First-principles data

tetragonal Fe2Co4AlAs (P4/mmm, #123), transition: Curie by PBE linear response, mean field -> mean-field Curie temperature from linear-response theory 1583 K
tetragonal Ba2RuO3I (P4/nmm, #129) by r2SCAN+rVV10 (remark: the magnetic order is undecided) -> maximum local magnetic moment 0.58 μ_B, saturation magnetic polarisation Js 0.08 T, magnitude of the spin polarization at the Fermi level 100 %, ferromagnetic stabilization energy relative to the lowest competing magnetic order 0.0 meV per magnetic atom
Re5Os2B4 (R3m) by r2SCAN -> compression modulus 378 GPa
rhombohedral Nb5S8 (R3m, #160) by PBE -> formation energy from the elements -1.14 eV per atom